DFT results

Crystal, Symmetry, Method, Shear modulus of elasticity [GPa], Young's modulus of elasticity [GPa]
CdGeIn2N4, "I-42m, tetragonal", r2SCAN+rVV10, 62, 165
BaCoSi2, "Pmmn, orthorhombic", r²SCAN, 33, 87
Cu2Mn3S8Ti, "R-3m, rhombohedral", r²SCAN, 34, 89
IrOTi3, "Cmcm, orthorhombic", r²SCAN, 95, 248
Ca2IrN2, I4/mmm, r²SCAN, 55, 139
CdSSeZn, "R3m, rhombohedral", r2SCAN+rVV10, 21, 58
AuBiPd4, "C2/m, monoclinic", r²SCAN, 29, 82
Cd2Se4Sn, "I-4, tetragonal", r2SCAN+rVV10, 16, 42